Calculations on the band of the scissor of CH2 bonded to C and N (mixed with the antisymmetric deformation of CH3 bonded to N; antisymmetric deformation of CH3 bonded to C; 2 modes per cell) at the reacting site after the step N-H* + Hf(NEtMe)4 → N-Hf(NEtMe)3* + HNEtMe on α-cristobalite SiO2(101) surface with 4.9 NH2/nm² (1.6 nm² supercell) with rev-vdW-DF2 (remark: not checked against measurements; one of several forms of this termination; the product may have lower forms) yield an infrared intensity (per cell, field normal to the surface) of 2.8 km/mol.

With r2SCAN+rVV10, we obtain for Ta,N-codoped polar orthorhombic Hf0.5Zr0.5O2 (Pca2₁) with Ta on 3.12% of cation sites and N on 1.56% of anion sites (fully relaxed Zr16Hf15TaO63N supercell, one special quasi-random structure) an effective coordination number of O of 3.4, a mean bond length of O of 2.136 Å, an effective coordination number of N of 3.6 and a mean bond length of N of 2.102 Å.